First-principles data

formula, case, method, remark, result
amorphous SiO2 surface with OH at an areal density of 4.1 nm⁻², "surface O atom (bonded to Si, and to Sn of the adsorbate; 0.4 Å below the adsorbate-free surface's top heavy atom; one of 3 alike) beside the adsorbed product of the step O-H* + (O)2Sn(NMe2)2* → (O)3Sn(NMe2)* + HNMe2 (earlier: Sn(NMe2)4 binds at O-H and loses NMe2 as HNMe2, then the grafted group loses NMe2 as HNMe2 to another O-H), surface coverage 0.69 nm⁻²", HSE06 ΔSCF on r²SCAN+rVV10 geometries, "its lab check passed, but had no case like this; one small patch, and a learned potential made the glass; the surface is metastable, as it has a lower form; the product may have lower forms", "core-level O 1s binding energy (from the vacuum level of the adsorbate-free surface, calibrated to one measured line) 537.40 eV; core-level O 1s binding-energy shift (relative to the substrate's own line) -0.77 eV"
pristine (1-102) facet of α-phase Al2O3, surface O atom (bonded to 4 Al; 0.9 Å below the surface's top heavy atom; one of 10 alike), r²SCAN ΔSCF on r²SCAN+rVV10 geometries, -, "core-level O 1s binding energy (from the vacuum level, calibrated to one measured line) 536.36 eV; core-level O 1s binding-energy shift (relative to the substrate's own line) 0.35 eV; initial-state part of the O 1s shift (relative to the substrate's own line) 0.27 eV; final-state (screening) part of the O 1s shift (relative to the substrate's own line) 0.08 eV"
amorphous InGaZnO4 with 6.9 OH per nm², "surface O atom (bonded to Zn and Ga, and to Ga of the adsorbate; 0.6 Å below the adsorbate-free surface's top heavy atom) beside the adsorbed product of the step O-GaEt2* + H2O → O-GaEt(OH)* + C2H6 (earlier: GaEt3 binds at O-H and loses Et as C2H6), coverage 0.86 per nm²", HSE06 ΔSCF on r²SCAN+rVV10 geometries, "its lab check passed, but had no case like this; one small patch, and a learned potential made the glass; the surface is metastable, as it has a lower form; the product may have lower forms", "core-level O 1s binding energy (from the vacuum level of the adsorbate-free surface, calibrated to one measured line) 535.03 eV; core-level O 1s binding-energy shift (relative to the substrate's own line) 0.49 eV"
hydroxylated m-HfO2(-111) with terminal and bridging OH coverages of 2.3 and 2.3 nm⁻², "surface O atom (bonded to H and Hf, and to Ta of the adsorbate; 0.1 Å above the adsorbate-free surface's top heavy atom) beside intact adsorbed Ta(NMe2)5, surface coverage 0.76 nm⁻²", PBEsol ΔSCF on r²SCAN+rVV10 geometries, "its lab check passed, but had no case like this; at best metastable, as a reacted form is lower", "core-level O 1s binding energy (from the vacuum level of the adsorbate-free surface, calibrated to one measured line) 535.92 eV; core-level O 1s binding-energy shift (relative to the substrate's own line) 0.57 eV"
"dimerized Si(100) (2×1) with a monolayer of Cl, one on each dimer atom", "O atom (in C4H12HfO4; bonded to C and Hf; one of 2 alike) of reacted Hf(OMe)4 (turned into C4H12Cl2HfO4 (with Cl2 from the slab, on Si)), surface coverage 0.85 nm⁻²", HSE06 ΔSCF on r²SCAN+rVV10 geometries, "its lab check passed, but had no case like this; other products may be lower", "core-level O 1s binding energy (from the vacuum level of the adsorbate-free surface, calibrated to one measured line) 536.54 eV"
TaN(001)/a-HfO2/TaN(001) MIM structure with 4.8 added oxygen atoms per nm², O atom (bonded to 1 Ta at 1.97 Å and 2 Hf at 2.02 to 2.32 Å; 2.1 Å into the amorphous HfO2 from the electrode's outer plane) in a stack, PBEsol ΔSCF on r²SCAN geometries, "atoms' shifts narrowly missed their lab check; one small model of the interface; the stack has a lower, rebuilt form; the oxide's binding energies are probably too high", "core-level O 1s binding energy (from the Fermi level, calibrated to one measured line) 530.77 eV"
"bare CoSi2(111), ending in a Si-Co-Si trilayer", "O atom (bonded to N, and to Si of the surface) of intact adsorbed NO, coverage 0.91 per nm²", RPBE ΔSCF on r²SCAN+rVV10 geometries, "its lab check passed, but had no case like this", "core-level O 1s binding energy (from the Fermi level, calibrated to one measured line) 531.17 eV"
Mo(110) surface with a 1/2 ML (2×1) oxygen overlayer in threefold sites, "O atom (bonded to C) of intact adsorbed tricarbonyl(2,3-dimethylbutadiene)ruthenium, surface coverage 0.89 nm⁻²", PBEsol ΔSCF on r²SCAN+rVV10 geometries, "its lab check passed, but had no case like this; at best metastable, as a reacted form is lower", "core-level O 1s binding energy (from the Fermi level, calibrated to one measured line) 532.81 eV"
"O-covered Ir(111) (0.25 ML, fcc sites, 2×2)", "surface O atom (bonded to Ir, and to Si of the adsorbate; 0.9 Å above the adsorbate-free surface's top heavy atom) beside reacted SiH(NMe2)3 (rearranged), surface coverage 0.98 nm⁻²", PBEsol ΔSCF on r²SCAN+rVV10 geometries, "its lab check passed, but had no case like this; other products may be lower", "core-level O 1s binding energy (from the Fermi level, calibrated to one measured line) 530.39 eV"
"hydroxylated wurtzite ZnO(0001), with 5.6 bridging OH per nm²", "O atom (in C2H5O; bonded to C, and to Zn of the surface; accepting 2 H bonds from O) of reacted EtOH (split into C2H5O (on Zn) and H (on O)), coverage 0.92 per nm²", HSE06 ΔSCF on r²SCAN+rVV10 geometries, the slab has an unscreened polarization field; the slab's own field lowers the top's lines by roughly 0.2 eV against the substrate's; other products may be lower, "core-level O 1s binding energy (from the vacuum level of the adsorbate-free surface, calibrated to one measured line) 533.89 eV; core-level O 1s binding-energy shift (relative to the substrate's own line) 0.78 eV"
slab of orthorhombic Hf0.5Zr0.5O2 between the (001) faces of two tungsten electrodes, mean line of the regular O atoms 3 to 5.5 Å from the metal in the orthorhombic Hf0.5Zr0.5O2 in a stack, PBEsol ΔSCF on r²SCAN geometries, one small model of the interface; the oxide's binding energies are probably too high, "core-level O 1s binding energy (from the Fermi level, calibrated to one measured line) 531.21 eV"
"Ru(0001), with a full layer of H in fcc hollows", "O atom (in C2H2F3O2; bonded to C, and to 3 Ru of the surface) of reacted CF3COOH (turned into C2H2F3O2 (with H from the slab, on Ru)), coverage 0.99 per nm²", RPBE ΔSCF on r²SCAN+rVV10 geometries, "its lab check passed, but had no case like this; other products may be lower", "core-level O 1s binding energy (from the Fermi level, calibrated to one measured line) 531.33 eV"